First-principles data

MgAg2In (Fm-3m, #225) ((111) surface orientation, [10-1] transport direction, no grain boundaries, purely diffuse surface scattering) was studied in r²SCAN + a Boltzmann size-effect model (remark: not checked against measurements; its bulk resistivity comes from a calculation that missed its lab check; the lattice has imaginary phonons at 295 K in one or more functionals), where its ρ(295 K) of a square wire, w = h = 5 nm equals 33.0 μΩ-cm, its ρ(295 K) of a square wire, w = h = 10 nm equals 19.5 μΩ-cm and its ρ(295 K) of a square wire, w = h = 20 nm equals 12.6 μΩ-cm. gaseous c-C4F7 (name: heptafluorocyclobutyl radical) was studied in ωB97M-V without VV10//ωB97X-D3(BJ), where its permanent dipole moment equals 1.01 D.